DFT results

γ′-AlNi<sub>3</sub> | PBEsol+DMFT | largest lasting moment of a d shell in the paramagnet: 0.149 μB | largest instantaneous moment of a d shell: 0.999 μB | mass enhancement of the quasiparticles: 1.659
TiCrN in P4/nmm | PBEsol+DMFT | largest lasting moment of a d shell in the paramagnet: 0.212 μB | largest instantaneous moment of a d shell: 1.950 μB | mass enhancement of the quasiparticles: 1.281
CrNi<sub>5</sub> intermetallic in Cmmm | PBEsol+DMFT | largest lasting moment of a d shell in the paramagnet: 2.303 μB | largest instantaneous moment of a d shell: 2.971 μB
Rh<sub>2</sub>ZnGe (rhodium zinc germanide) in P4/mmm | PBEsol+DMFT | largest lasting moment of a d shell in the paramagnet: 0.032 μB | largest instantaneous moment of a d shell: 1.128 μB | mass enhancement of the quasiparticles: 1.090
CoIn intermetallic in Pm-3m, on the lattice of RhIn | PBEsol+DMFT | largest lasting moment of a d shell in the paramagnet: 0.521 μB | largest instantaneous moment of a d shell: 1.479 μB | mass enhancement of the quasiparticles: 2.165
BaPd<sub>4</sub>O<sub>8</sub> (barium palladium oxide) in R-3m, on the lattice of BaNi4O8 | PBEsol+DMFT (remark: doubtful: differences from other cells or methods may come from unequal k-meshes, smearings or other settings) | largest lasting moment of a d shell in the paramagnet: 0.445 μB | largest instantaneous moment of a d shell: 1.149 μB
AgCuNi<sub>2</sub>O<sub>4</sub> (silver copper nickel oxide) in P-6m2 | PBEsol+DMFT | largest lasting moment of a d shell in the paramagnet: 1.181 μB | largest instantaneous moment of a d shell: 1.577 μB | mass enhancement of the quasiparticles: 3.575
VW3CN3 in P3m1 | PBEsol+DMFT | largest lasting moment of a d shell in the paramagnet: 0.123 μB | largest instantaneous moment of a d shell: 1.723 μB | mass enhancement of the quasiparticles: 1.045
CrFe4Co in F-43m, on the lattice of CrFe4Pd | PBEsol+DMFT | largest lasting moment of a d shell in the paramagnet: 4.002 μB | largest instantaneous moment of a d shell: 4.158 μB
InMnSn in P4/nmm | PBEsol+DMFT | largest lasting moment of a d shell in the paramagnet: 3.392 μB | largest instantaneous moment of a d shell: 3.559 μB
VPtS2Se2 in P3m1 | PBEsol+DMFT | largest lasting moment of a d shell in the paramagnet: 1.033 μB | largest instantaneous moment of a d shell: 2.012 μB | mass enhancement of the quasiparticles: 1.900
Li3MoS3F3 in R3 | PBEsol+DMFT | largest lasting moment of a d shell in the paramagnet: 0.000 μB | largest instantaneous moment of a d shell: 1.727 μB
C<sub>4</sub>SiTaTi<sub>2</sub> in P3m1 | PBEsol+DMFT | largest lasting moment of a d shell in the paramagnet: 0.093 μB | largest instantaneous moment of a d shell: 1.474 μB | mass enhancement of the quasiparticles: 1.037
Li<sub>3</sub>NbSe<sub>2</sub>Te<sub>2</sub> in Cmm2 | PBEsol+DMFT | largest lasting moment of a d shell in the paramagnet: 0.064 μB | largest instantaneous moment of a d shell: 1.691 μB
BaSrFe<sub>2</sub>O<sub>6</sub> (barium strontium iron oxide) in Fm-3m | PBEsol+DMFT | largest lasting moment of a d shell in the paramagnet: 3.709 μB | largest instantaneous moment of a d shell: 3.877 μB
V3Nb in P4/mmm, on the lattice of V3W | PBEsol+DMFT | largest lasting moment of a d shell in the paramagnet: 0.362 μB | largest instantaneous moment of a d shell: 1.927 μB | mass enhancement of the quasiparticles: 1.315
W5TiN6 in P3m1 | PBEsol+DMFT | largest lasting moment of a d shell in the paramagnet: 0.000 μB | largest instantaneous moment of a d shell: 1.371 μB | mass enhancement of the quasiparticles: 1.007
PdPtF6 in R-3, -0.5% uniaxial strain along [0001] | PBEsol+DMFT | largest lasting moment of a d shell in the paramagnet: 1.766 μB | largest instantaneous moment of a d shell: 1.834 μB
VPtGe in P21/m | PBEsol+DMFT | largest lasting moment of a d shell in the paramagnet: 0.225 μB | largest instantaneous moment of a d shell: 1.855 μB | mass enhancement of the quasiparticles: 1.242
TiMoN (titanium molybdenum nitride) in Pmn2<sub>1</sub> | PBEsol+DMFT | largest lasting moment of a d shell in the paramagnet: 0.098 μB | largest instantaneous moment of a d shell: 1.748 μB | mass enhancement of the quasiparticles: 1.153
Na2TiTeO6 in R3, -2.4% biaxial strain in the (0001) plane | PBEsol+DMFT | largest lasting moment of a d shell in the paramagnet: 0.038 μB | largest instantaneous moment of a d shell: 1.156 μB
B2 MnNi | PBEsol+DMFT | largest lasting moment of a d shell in the paramagnet: 3.641 μB | largest instantaneous moment of a d shell: 3.772 μB
CrB-type BV | PBEsol+DMFT | largest lasting moment of a d shell in the paramagnet: 0.085 μB | largest instantaneous moment of a d shell: 1.764 μB | mass enhancement of the quasiparticles: 1.175
TiRh<sub>4</sub>Zn<sub>2</sub>Ge (titanium rhodium zinc germanide) in P4/mmm | PBEsol+DMFT | largest lasting moment of a d shell in the paramagnet: 0.082 μB | largest instantaneous moment of a d shell: 1.540 μB | mass enhancement of the quasiparticles: 1.113